Relaxed structures from a DFT study of the etch step (*N)2(*NH)SiF + H2O(g) → (*N)(*NH)SiF(OH) + *NH (H2O breaking the Si-N back bond (to *N)) on β-Si3N4(0001) with 6.0 F and 6.0 NH per nm²

They can include metastable forms, forms that only their symmetry keeps from distorting, and reference structures, such as a clean host or a free molecule. Many lattices were held, and may come from another functional. Learned potentials proposed many of the starting structures, and made any amorphous part.

A slab (9 F, 29 H, 60 N, 1 O and 45 Si atoms), relaxed in r2SCAN+rVV10 with the first 60 atoms held:
144
Lattice="13.1581 0 0 -6.5791 11.3953 0 0 0 22.5" pbc="T T F"
H 10.907 0.976 6
H 6.859 1.361 6
H 1.971 1.461 6
H 4.328 4.775 6
H 0.28 5.159 6
H 8.55 5.26 6
H -2.251 8.573 6
H 6.859 8.958 6
H 1.971 9.058 6
H 4.546 1.866 6.36
H -0.657 2.727 6.36
H 9.269 3.005 6.359
H -2.033 5.664 6.36
H 5.922 6.525 6.36
H 2.689 6.803 6.359
H 4.546 9.463 6.36
H -0.657 10.323 6.36
H -3.89 10.602 6.359
N 8.772 0 7.197
Si 10.487 0.212 7.197
Si 7.731 1.379 7.197
Si 1.52 2.207 7.197
N -0.203 2.392 7.197
N 4.609 2.426 7.197
N 8.752 2.779 7.197
N 2.193 3.798 7.197
Si 3.908 4.011 7.197
Si 1.152 5.177 7.197
Si 8.099 6.006 7.197
N -1.97 6.225 7.197
N 6.376 6.191 7.197
N 2.173 6.577 7.197
N -4.386 7.597 7.197
Si -2.672 7.809 7.197
Si 7.731 8.975 7.197
Si 1.52 9.804 7.197
N -0.203 9.989 7.197
N 4.609 10.023 7.197
N -4.406 10.375 7.197
N 4.386 0 8.649
N 10.985 1.02 8.649
N 1.97 1.372 8.649
N 6.783 1.406 8.649
Si 5.059 1.591 8.649
Si -1.152 2.42 8.649
Si 9.251 3.586 8.649
N -2.193 3.799 8.649
N 4.406 4.818 8.649
N 0.203 5.205 8.649
N 8.549 5.171 8.649
Si -1.52 5.389 8.649
Si 5.427 6.218 8.649
Si 2.672 7.384 8.649
N 4.386 7.597 8.649
N -2.173 8.617 8.649
N 1.97 8.969 8.649
N 6.782 9.003 8.649
Si 5.059 9.188 8.649
Si -1.152 10.017 8.649
Si -3.908 11.183 8.649
N 8.772 0.001 10.102
Si 10.489 0.203 10.093
Si 7.739 1.387 10.092
Si 1.507 2.21 10.093
N -0.219 2.385 10.101
N 4.619 2.414 10.104
N 8.754 2.794 10.101
N 2.19 3.798 10.105
Si 3.908 3.999 10.091
Si 1.158 5.185 10.093
Si 8.089 6.009 10.092
N -1.955 6.214 10.102
N 6.361 6.184 10.102
N 2.177 6.592 10.102
N -4.384 7.596 10.103
Si -2.667 7.797 10.093
Si 7.741 8.982 10.091
Si 1.509 9.81 10.09
N -0.22 9.984 10.105
N 4.623 10.014 10.102
N -4.402 10.392 10.105
N 10.954 1.025 11.539
N 1.984 1.398 11.542
N 6.796 1.378 11.539
N 4.369 4.824 11.535
N 0.215 5.184 11.543
N 8.568 5.194 11.536
N -2.199 8.613 11.542
N 1.996 8.997 11.533
N 6.796 8.968 11.534
Si 5.077 1.588 11.571
Si -1.162 2.408 11.569
Si 9.246 3.603 11.566
Si -1.505 5.384 11.568
Si 5.415 6.202 11.565
Si 2.672 7.406 11.561
Si 5.081 9.183 11.564
Si -1.164 10 11.572
Si -3.917 11.202 11.572
N 4.385 -0.001 11.671
N -2.193 3.799 11.65
N 4.39 7.597 11.658
N -0.155 2.378 12.949
N 4.608 2.498 12.944
N 8.706 2.744 12.945
N 6.43 6.154 12.942
N 2.131 6.549 12.937
N -0.141 9.95 12.944
N 4.61 10.085 12.938
N -4.469 10.339 12.945
Si 10.468 0.219 12.979
Si 7.737 1.358 12.981
Si 1.525 2.225 12.983
Si 3.882 4.026 12.98
Si 1.161 5.167 12.979
Si 8.116 6.014 12.98
N -1.99 6.271 12.951
Si -2.694 7.81 12.983
Si 7.73 8.946 12.979
Si 1.546 9.817 12.977
N 8.773 0 13.131
N 2.188 3.803 13.138
N 8.77 7.593 13.135
H 4.629 1.972 13.811
H -0.637 2.731 13.781
H 9.186 3.025 13.796
H -2.114 5.68 13.769
H 5.962 6.388 13.809
H 2.566 6.839 13.804
H 4.651 9.566 13.808
H -0.608 10.18 13.814
H -4.031 10.627 13.813
F 10.928 1.018 14.282
F 6.779 1.339 14.259
F 2.032 1.405 14.257
F 4.347 4.865 14.257
F 0.242 5.202 14.287
F 8.6 5.199 14.261
F -2.23 8.657 14.256
F 6.768 8.927 14.254
F 2.043 8.996 14.253
O -1.815 3.647 15.12
H -1.169 4.203 15.571
H 11.093 2.963 15.749

A slab (9 F, 29 H, 60 N, 1 O and 45 Si atoms), relaxed in r2SCAN+rVV10 with the first 60 atoms held:
144
Lattice="13.1581 0 0 -6.5791 11.3953 0 0 0 22.5" pbc="T T F"
H 10.907 0.976 6
H 6.859 1.361 6
H 1.971 1.461 6
H 4.328 4.775 6
H 0.28 5.159 6
H 8.55 5.26 6
H -2.251 8.573 6
H 6.859 8.958 6
H 1.971 9.058 6
H 4.546 1.866 6.36
H -0.657 2.727 6.36
H 9.269 3.005 6.359
H -2.033 5.664 6.36
H 5.922 6.525 6.36
H 2.689 6.803 6.359
H 4.546 9.463 6.36
H -0.657 10.323 6.36
H -3.89 10.602 6.359
N 8.772 0 7.197
Si 10.487 0.212 7.197
Si 7.731 1.379 7.197
Si 1.52 2.207 7.197
N -0.203 2.392 7.197
N 4.609 2.426 7.197
N 8.752 2.779 7.197
N 2.193 3.798 7.197
Si 3.908 4.011 7.197
Si 1.152 5.177 7.197
Si 8.099 6.006 7.197
N -1.97 6.225 7.197
N 6.376 6.191 7.197
N 2.173 6.577 7.197
N -4.386 7.597 7.197
Si -2.672 7.809 7.197
Si 7.731 8.975 7.197
Si 1.52 9.804 7.197
N -0.203 9.989 7.197
N 4.609 10.023 7.197
N -4.406 10.375 7.197
N 4.386 0 8.649
N 10.985 1.02 8.649
N 1.97 1.372 8.649
N 6.783 1.406 8.649
Si 5.059 1.591 8.649
Si -1.152 2.42 8.649
Si 9.251 3.586 8.649
N -2.193 3.799 8.649
N 4.406 4.818 8.649
N 0.203 5.205 8.649
N 8.549 5.171 8.649
Si -1.52 5.389 8.649
Si 5.427 6.218 8.649
Si 2.672 7.384 8.649
N 4.386 7.597 8.649
N -2.173 8.617 8.649
N 1.97 8.969 8.649
N 6.782 9.003 8.649
Si 5.059 9.188 8.649
Si -1.152 10.017 8.649
Si -3.908 11.183 8.649
Si 10.492 0.2 10.088
Si 7.749 1.373 10.082
Si 1.498 2.181 10.149
N -0.221 2.395 10.083
N 4.633 2.422 10.1
N 8.751 2.788 10.095
Si 3.907 3.995 10.087
Si 1.164 5.172 10.085
Si 8.092 6.012 10.09
N -1.95 6.219 10.103
N 6.362 6.186 10.1
N 2.178 6.584 10.099
N -4.383 7.599 10.104
Si -2.666 7.803 10.094
Si 7.746 8.992 10.091
Si 1.507 9.804 10.091
N -0.219 9.979 10.103
N 4.624 10.011 10.103
N -4.399 10.4 10.112
N 2.2 11.384 10.093
N 2.194 3.785 10.165
N 10.95 1.032 11.524
N 6.812 1.34 11.521
Si -1.16 2.414 11.54
N 4.354 4.853 11.522
N 0.214 5.154 11.528
N 8.564 5.187 11.53
N -2.202 8.623 11.54
N 1.99 8.984 11.533
N 6.793 8.952 11.531
N 1.936 1.394 11.617
Si 5.105 1.587 11.554
Si 9.236 3.592 11.56
N 10.95 3.799 11.645
Si -1.515 5.377 11.563
Si 5.422 6.225 11.56
Si 2.666 7.396 11.56
Si 5.081 9.192 11.569
Si -1.165 10.011 11.571
Si -3.924 11.225 11.595
N 4.389 0.012 11.669
N 4.384 7.603 11.675
N -0.14 2.438 12.873
N 4.787 2.573 12.918
N 8.686 2.734 12.936
N 6.433 6.145 12.94
N -1.954 6.289 12.944
N 2.115 6.508 12.926
N -0.138 9.949 12.944
N 4.628 10.104 12.941
N -4.465 10.3 12.944
Si 10.476 0.236 12.972
Si 7.735 1.335 12.972
Si 3.994 4.037 12.964
Si 1.117 5.147 12.964
Si 8.122 5.998 12.977
Si -2.69 7.816 12.978
Si 7.729 8.919 12.972
Si 1.549 9.811 12.977
N 8.777 7.571 13.134
N 2.206 11.384 13.126
Si 1.489 2.007 13.293
N 2.242 3.767 13.345
H -0.659 2.582 13.734
H 4.687 2.004 13.751
H 9.143 3.006 13.799
H -1.981 5.747 13.801
H 5.984 6.455 13.795
H 2.539 6.805 13.798
H 4.677 9.593 13.815
H -0.599 10.213 13.808
H -3.968 10.54 13.793
F 2.856 1.199 13.893
F 10.929 1.081 14.243
F 6.759 8.878 14.243
F 2.048 8.972 14.242
F 6.785 1.294 14.254
F 4.361 4.882 14.27
F 0.227 5.128 14.28
F 8.616 5.173 14.25
F -2.235 8.655 14.257
H 2.229 3.831 14.375
O 0.945 1.981 14.918
H 1.558 1.564 15.526

A slab (9 F, 29 H, 60 N, 1 O and 45 Si atoms), relaxed in r2SCAN+rVV10 with the first 60 atoms held:
144
Lattice="13.1581 0 0 -6.5791 11.3953 0 0 0 22.5" pbc="T T F"
H 10.907 0.976 6
H 6.859 1.361 6
H 1.971 1.461 6
H 4.328 4.775 6
H 0.28 5.159 6
H 8.55 5.26 6
H -2.251 8.573 6
H 6.859 8.958 6
H 1.971 9.058 6
H 4.546 1.866 6.36
H -0.657 2.727 6.36
H 9.269 3.005 6.359
H -2.033 5.664 6.36
H 5.922 6.525 6.36
H 2.689 6.803 6.359
H 4.546 9.463 6.36
H -0.657 10.323 6.36
H -3.89 10.602 6.359
N 8.772 0 7.197
Si 10.487 0.212 7.197
Si 7.731 1.379 7.197
Si 1.52 2.207 7.197
N -0.203 2.392 7.197
N 4.609 2.426 7.197
N 8.752 2.779 7.197
N 2.193 3.798 7.197
Si 3.908 4.011 7.197
Si 1.152 5.177 7.197
Si 8.099 6.006 7.197
N -1.97 6.225 7.197
N 6.376 6.191 7.197
N 2.173 6.577 7.197
N -4.386 7.597 7.197
Si -2.672 7.809 7.197
Si 7.731 8.975 7.197
Si 1.52 9.804 7.197
N -0.203 9.989 7.197
N 4.609 10.023 7.197
N -4.406 10.375 7.197
N 4.386 0 8.649
N 10.985 1.02 8.649
N 1.97 1.372 8.649
N 6.783 1.406 8.649
Si 5.059 1.591 8.649
Si -1.152 2.42 8.649
Si 9.251 3.586 8.649
N -2.193 3.799 8.649
N 4.406 4.818 8.649
N 0.203 5.205 8.649
N 8.549 5.171 8.649
Si -1.52 5.389 8.649
Si 5.427 6.218 8.649
Si 2.672 7.384 8.649
N 4.386 7.597 8.649
N -2.173 8.617 8.649
N 1.97 8.969 8.649
N 6.782 9.003 8.649
Si 5.059 9.188 8.649
Si -1.152 10.017 8.649
Si -3.908 11.183 8.649
Si 10.493 0.2 10.089
Si 7.749 1.372 10.082
Si 1.496 2.181 10.149
N -0.221 2.396 10.082
N 4.632 2.422 10.1
N 8.751 2.788 10.095
Si 3.906 3.995 10.087
Si 1.164 5.172 10.086
Si 8.092 6.012 10.09
N -1.951 6.219 10.103
N 6.362 6.185 10.1
N 2.179 6.583 10.098
N -4.383 7.599 10.103
Si -2.667 7.804 10.093
Si 7.746 8.992 10.091
Si 1.508 9.803 10.091
N -0.219 9.98 10.103
N 4.625 10.011 10.104
N -4.398 10.399 10.112
N 2.201 11.384 10.094
N 2.194 3.784 10.166
N 10.951 1.032 11.524
N 6.813 1.338 11.52
Si -1.16 2.418 11.54
N 4.352 4.854 11.523
N 0.214 5.157 11.528
N 8.562 5.188 11.531
N -2.202 8.623 11.54
N 1.989 8.982 11.533
N 6.794 8.953 11.531
N 1.932 1.39 11.616
Si 5.106 1.588 11.553
Si 9.236 3.593 11.56
N 10.949 3.801 11.643
Si -1.515 5.378 11.563
Si 5.422 6.224 11.56
Si 2.666 7.395 11.56
Si 5.082 9.192 11.569
Si -1.164 10.011 11.571
Si -3.923 11.224 11.595
N 4.39 0.013 11.669
N 4.384 7.603 11.675
N -0.137 2.457 12.869
N 4.794 2.576 12.917
N 8.686 2.734 12.935
N 6.432 6.145 12.941
N -1.955 6.289 12.945
N 2.117 6.503 12.924
N -0.137 9.949 12.944
N 4.629 10.104 12.942
N -4.465 10.303 12.945
Si 10.478 0.236 12.973
Si 7.736 1.334 12.971
Si 3.994 4.036 12.964
Si 1.117 5.143 12.964
Si 8.121 5.999 12.977
Si -2.69 7.817 12.978
Si 7.73 8.921 12.973
Si 1.55 9.81 12.977
N 8.777 7.573 13.134
N 2.208 11.384 13.126
Si 1.487 1.998 13.289
N 2.241 3.762 13.348
H -0.657 2.596 13.73
H 4.696 2.008 13.751
H 9.142 3.008 13.799
H -1.983 5.746 13.801
H 5.983 6.459 13.795
H 2.547 6.796 13.795
H 4.681 9.594 13.816
H -0.598 10.214 13.808
H -3.968 10.546 13.794
F 2.87 1.21 13.889
F 10.932 1.082 14.243
F 6.76 8.881 14.244
F 2.048 8.971 14.242
F 6.786 1.293 14.254
F 4.361 4.88 14.271
F 0.229 5.129 14.282
F 8.616 5.174 14.251
F -2.234 8.656 14.257
H 2.234 3.828 14.378
O 0.929 1.922 14.902
H 1.551 1.512 15.505

A slab (9 F, 29 H, 60 N, 1 O and 45 Si atoms), relaxed in r2SCAN+rVV10 with the first 60 atoms held:
144
Lattice="13.1581 0 0 -6.5791 11.3953 0 0 0 22.5" pbc="T T F"
H 10.907 0.976 6
H 6.859 1.361 6
H 1.971 1.461 6
H 4.328 4.775 6
H 0.28 5.159 6
H 8.55 5.26 6
H -2.251 8.573 6
H 6.859 8.958 6
H 1.971 9.058 6
H 4.546 1.866 6.36
H -0.657 2.727 6.36
H 9.269 3.005 6.359
H -2.033 5.664 6.36
H 5.922 6.525 6.36
H 2.689 6.803 6.359
H 4.546 9.463 6.36
H -0.657 10.323 6.36
H -3.89 10.602 6.359
N 8.772 0 7.197
Si 10.487 0.212 7.197
Si 7.731 1.379 7.197
Si 1.52 2.207 7.197
N -0.203 2.392 7.197
N 4.609 2.426 7.197
N 8.752 2.779 7.197
N 2.193 3.798 7.197
Si 3.908 4.011 7.197
Si 1.152 5.177 7.197
Si 8.099 6.006 7.197
N -1.97 6.225 7.197
N 6.376 6.191 7.197
N 2.173 6.577 7.197
N -4.386 7.597 7.197
Si -2.672 7.809 7.197
Si 7.731 8.975 7.197
Si 1.52 9.804 7.197
N -0.203 9.989 7.197
N 4.609 10.023 7.197
N -4.406 10.375 7.197
N 4.386 0 8.649
N 10.985 1.02 8.649
N 1.97 1.372 8.649
N 6.783 1.406 8.649
Si 5.059 1.591 8.649
Si -1.152 2.42 8.649
Si 9.251 3.586 8.649
N -2.193 3.799 8.649
N 4.406 4.818 8.649
N 0.203 5.205 8.649
N 8.549 5.171 8.649
Si -1.52 5.389 8.649
Si 5.427 6.218 8.649
Si 2.672 7.384 8.649
N 4.386 7.597 8.649
N -2.173 8.617 8.649
N 1.97 8.969 8.649
N 6.782 9.003 8.649
Si 5.059 9.188 8.649
Si -1.152 10.017 8.649
Si -3.908 11.183 8.649
N 8.783 0.017 10.097
Si 10.501 0.211 10.099
Si 7.74 1.391 10.089
Si 1.484 2.175 10.147
N -0.23 2.412 10.098
N 4.605 2.408 10.1
N 8.753 2.799 10.101
Si 3.906 3.998 10.109
Si 1.163 5.17 10.106
Si 8.087 6.007 10.089
N -1.956 6.218 10.101
N 6.363 6.199 10.098
N 2.185 6.582 10.096
N 8.772 7.59 10.113
Si -2.668 7.799 10.088
Si 7.739 8.972 10.084
Si 1.519 9.827 10.078
N -0.208 9.992 10.092
N 4.63 10.02 10.102
N -4.356 10.334 10.071
N 2.192 3.765 10.173
N 10.984 1.035 11.546
N 6.788 1.389 11.527
N 0.227 5.2 11.549
N 8.557 5.197 11.532
Si 2.657 7.431 11.546
N -2.185 8.615 11.531
N 1.999 9.023 11.51
N 6.803 9.016 11.546
Si -3.867 11.123 11.529
N 1.807 1.199 11.572
Si 5.075 1.591 11.562
Si -1.182 2.464 11.551
Si 9.229 3.611 11.563
N 4.396 4.828 11.552
Si -1.487 5.398 11.565
Si 5.418 6.224 11.56
Si 5.067 9.198 11.576
Si -1.138 9.996 11.558
N -2.174 11.388 11.648
N 10.941 3.828 11.65
N 4.384 7.607 11.653
N 4.569 2.473 12.924
N -0.129 2.571 12.897
N 8.675 2.761 12.938
N 6.451 6.23 12.924
N -1.952 6.287 12.948
N 2.051 6.661 12.93
N -0.131 9.949 12.936
N 4.507 10.064 12.936
N -4.33 10.25 12.936
Si 10.454 0.247 12.988
Si 7.714 1.368 12.977
Si 3.973 4.051 13.029
Si 1.149 5.231 13.017
Si 8.125 6.007 12.978
Si -2.663 7.809 12.972
Si 7.771 8.907 12.957
Si 1.559 9.831 12.964
N 8.758 0.023 13.111
Si 1.01 1.327 13.102
N -4.352 7.569 13.135
N 2.317 4.067 13.388
H 4.436 1.896 13.746
H -0.672 2.73 13.743
H -3.633 10.287 13.674
O 0.057 0.221 13.806
H 9.141 3.021 13.8
H -1.912 5.763 13.814
H 5.973 6.391 13.802
H 2.587 6.863 13.767
H 4.474 9.519 13.789
H -0.589 10.206 13.803
H 2.063 3.384 14.086
F 6.751 1.341 14.247
F 2.13 1.531 14.25
F -2.217 8.664 14.25
F 10.818 1.151 14.252
F 4.665 4.785 14.278
F 0.149 5.196 14.266
F 8.587 5.183 14.261
F 6.834 8.944 14.26
F 2.053 9.041 14.26
H -6.148 10.906 14.328

A slab (9 F, 29 H, 60 N, 1 O and 45 Si atoms), relaxed in r2SCAN+rVV10 with the first 60 atoms held:
144
Lattice="13.1581 0 0 -6.5791 11.3953 0 0 0 22.5" pbc="T T F"
H 10.907 0.976 6
H 6.859 1.361 6
H 1.971 1.461 6
H 4.328 4.775 6
H 0.28 5.159 6
H 8.55 5.26 6
H -2.251 8.573 6
H 6.859 8.958 6
H 1.971 9.058 6
H 4.546 1.866 6.36
H -0.657 2.727 6.36
H 9.269 3.005 6.359
H -2.033 5.664 6.36
H 5.922 6.525 6.36
H 2.689 6.803 6.359
H 4.546 9.463 6.36
H -0.657 10.323 6.36
H -3.89 10.602 6.359
N 8.772 0 7.197
Si 10.487 0.212 7.197
Si 7.731 1.379 7.197
Si 1.52 2.207 7.197
N -0.203 2.392 7.197
N 4.609 2.426 7.197
N 8.752 2.779 7.197
N 2.193 3.798 7.197
Si 3.908 4.011 7.197
Si 1.152 5.177 7.197
Si 8.099 6.006 7.197
N -1.97 6.225 7.197
N 6.376 6.191 7.197
N 2.173 6.577 7.197
N -4.386 7.597 7.197
Si -2.672 7.809 7.197
Si 7.731 8.975 7.197
Si 1.52 9.804 7.197
N -0.203 9.989 7.197
N 4.609 10.023 7.197
N -4.406 10.375 7.197
N 4.386 0 8.649
N 10.985 1.02 8.649
N 1.97 1.372 8.649
N 6.783 1.406 8.649
Si 5.059 1.591 8.649
Si -1.152 2.42 8.649
Si 9.251 3.586 8.649
N -2.193 3.799 8.649
N 4.406 4.818 8.649
N 0.203 5.205 8.649
N 8.549 5.171 8.649
Si -1.52 5.389 8.649
Si 5.427 6.218 8.649
Si 2.672 7.384 8.649
N 4.386 7.597 8.649
N -2.173 8.617 8.649
N 1.97 8.969 8.649
N 6.782 9.003 8.649
Si 5.059 9.188 8.649
Si -1.152 10.017 8.649
Si -3.908 11.183 8.649
Si 10.487 0.2 10.091
Si 7.738 1.385 10.092
Si 1.511 2.209 10.093
N -0.218 2.384 10.102
N 4.622 2.417 10.102
N 8.754 2.794 10.102
N 2.194 3.798 10.103
Si 3.91 4 10.092
Si 1.162 5.184 10.091
Si 8.089 6.011 10.091
N -1.958 6.214 10.102
N 6.36 6.186 10.104
N 2.178 6.593 10.105
N -4.385 7.599 10.106
Si -2.668 7.799 10.094
Si 7.74 8.985 10.093
Si 1.507 9.807 10.093
N -0.219 9.981 10.102
N 4.621 10.011 10.105
N -4.404 10.393 10.101
N 2.192 11.394 10.103
N 10.947 1.026 11.535
N 1.99 1.396 11.54
N 6.794 1.378 11.536
N 4.375 4.821 11.539
N 0.215 5.168 11.533
N 8.573 5.199 11.535
N -2.196 8.617 11.543
N 1.98 8.994 11.543
N 6.798 8.977 11.541
N 4.386 0 11.65
Si 5.076 1.586 11.566
Si -1.166 2.403 11.564
Si 9.243 3.604 11.565
Si -1.501 5.379 11.562
Si 5.416 6.203 11.571
Si 2.664 7.403 11.572
Si 5.081 9.187 11.572
Si -1.163 10.006 11.568
Si -3.913 11.197 11.569
N 10.964 3.795 11.659
N 4.386 7.598 11.672
N -0.149 2.36 12.939
N 4.603 2.484 12.946
N 8.693 2.749 12.941
N 6.439 6.155 12.944
N -1.971 6.276 12.938
N 2.109 6.542 12.945
N 4.61 10.096 12.945
N -4.442 10.34 12.949
Si 10.462 0.228 12.98
Si 7.73 1.359 12.98
Si 1.535 2.221 12.979
Si 3.888 4.016 12.981
Si 1.15 5.149 12.977
Si 8.125 6.02 12.98
Si -2.684 7.807 12.98
Si 7.744 8.96 12.982
Si 1.532 9.823 12.984
N -0.153 9.982 12.951
N 8.77 0.004 13.137
N 2.193 3.797 13.131
N -4.379 7.598 13.139
H 4.619 1.932 13.798
H -0.619 2.589 13.807
H 9.125 3.043 13.81
H -1.928 5.756 13.806
H 5.973 6.401 13.809
H 2.543 6.832 13.814
H 4.645 9.574 13.813
H -0.604 10.383 13.769
H -3.882 10.571 13.775
F 10.928 1.068 14.256
F 6.781 1.348 14.261
F 1.994 1.424 14.285
F 4.349 4.856 14.258
F 0.193 5.128 14.256
F 8.62 5.198 14.258
F -2.197 8.587 14.288
F 6.778 8.929 14.256
F 2.033 9 14.258
O -2.513 11.166 15.104
H -2.366 10.355 15.602
H 3.546 0.346 15.676

A slab (9 F, 29 H, 60 N, 1 O and 45 Si atoms), relaxed in r2SCAN+rVV10 with the first 60 atoms held:
144
Lattice="13.1581 0 0 -6.5791 11.3953 0 0 0 22.5" pbc="T T F"
H 10.907 0.976 6
H 6.859 1.361 6
H 1.971 1.461 6
H 4.328 4.775 6
H 0.28 5.159 6
H 8.55 5.26 6
H -2.251 8.573 6
H 6.859 8.958 6
H 1.971 9.058 6
H 4.546 1.866 6.36
H -0.657 2.727 6.36
H 9.269 3.005 6.359
H -2.033 5.664 6.36
H 5.922 6.525 6.36
H 2.689 6.803 6.359
H 4.546 9.463 6.36
H -0.657 10.323 6.36
H -3.89 10.602 6.359
N 8.772 0 7.197
Si 10.487 0.212 7.197
Si 7.731 1.379 7.197
Si 1.52 2.207 7.197
N -0.203 2.392 7.197
N 4.609 2.426 7.197
N 8.752 2.779 7.197
N 2.193 3.798 7.197
Si 3.908 4.011 7.197
Si 1.152 5.177 7.197
Si 8.099 6.006 7.197
N -1.97 6.225 7.197
N 6.376 6.191 7.197
N 2.173 6.577 7.197
N -4.386 7.597 7.197
Si -2.672 7.809 7.197
Si 7.731 8.975 7.197
Si 1.52 9.804 7.197
N -0.203 9.989 7.197
N 4.609 10.023 7.197
N -4.406 10.375 7.197
N 4.386 0 8.649
N 10.985 1.02 8.649
N 1.97 1.372 8.649
N 6.783 1.406 8.649
Si 5.059 1.591 8.649
Si -1.152 2.42 8.649
Si 9.251 3.586 8.649
N -2.193 3.799 8.649
N 4.406 4.818 8.649
N 0.203 5.205 8.649
N 8.549 5.171 8.649
Si -1.52 5.389 8.649
Si 5.427 6.218 8.649
Si 2.672 7.384 8.649
N 4.386 7.597 8.649
N -2.173 8.617 8.649
N 1.97 8.969 8.649
N 6.782 9.003 8.649
Si 5.059 9.188 8.649
Si -1.152 10.017 8.649
Si -3.908 11.183 8.649
Si 10.487 0.2 10.09
Si 7.738 1.385 10.092
Si 1.51 2.209 10.093
N -0.218 2.386 10.102
N 4.622 2.417 10.102
N 8.754 2.794 10.102
N 2.194 3.797 10.102
Si 3.911 4 10.092
Si 1.162 5.184 10.09
Si 8.089 6.011 10.091
N -1.958 6.214 10.102
N 6.36 6.187 10.104
N 2.178 6.593 10.104
N -4.385 7.599 10.105
Si -2.668 7.8 10.093
Si 7.74 8.985 10.093
Si 1.507 9.807 10.093
N -0.22 9.982 10.102
N 4.621 10.011 10.104
N -4.403 10.393 10.101
N 2.191 11.394 10.102
N 10.947 1.026 11.533
N 1.989 1.395 11.54
N 6.793 1.378 11.536
N 4.375 4.82 11.539
N 0.215 5.168 11.532
N 8.572 5.199 11.535
N -2.197 8.617 11.542
N 1.979 8.993 11.542
N 6.799 8.979 11.542
Si 5.075 1.586 11.566
Si -1.168 2.404 11.563
Si 9.243 3.605 11.565
Si -1.501 5.38 11.562
Si 5.416 6.203 11.571
Si 2.664 7.403 11.572
Si 5.081 9.186 11.572
Si -1.164 10.006 11.568
Si -3.912 11.196 11.569
N 4.386 0 11.651
N 10.963 3.796 11.657
N 4.386 7.598 11.67
N -0.151 2.362 12.938
N 4.603 2.483 12.947
N 8.693 2.748 12.941
N 6.439 6.155 12.944
N -1.97 6.278 12.938
N 2.108 6.542 12.944
N 4.609 10.096 12.944
N -4.437 10.338 12.949
Si 10.462 0.228 12.978
Si 7.73 1.359 12.979
Si 1.533 2.221 12.977
Si 3.887 4.016 12.98
Si 1.15 5.149 12.975
Si 8.125 6.02 12.98
Si -2.684 7.809 12.981
Si 7.745 8.96 12.982
Si 1.532 9.822 12.983
N -0.153 9.98 12.951
N 8.77 0.003 13.133
N 2.193 3.797 13.128
N -4.379 7.597 13.136
H 4.623 1.933 13.801
H -0.62 2.591 13.806
H 9.125 3.04 13.81
H -1.932 5.758 13.806
H 5.974 6.402 13.81
H 2.539 6.833 13.814
H 4.646 9.576 13.814
H -0.608 10.374 13.771
H -3.861 10.549 13.769
F 10.928 1.07 14.253
F 6.782 1.345 14.26
F 1.987 1.426 14.286
F 4.347 4.858 14.257
F 0.191 5.126 14.252
F 8.622 5.197 14.255
F -2.201 8.596 14.284
F 6.779 8.932 14.256
F 2.035 8.997 14.255
O -2.55 11.205 15.127
H 3.412 0.38 15.598
H -2.382 10.455 15.708
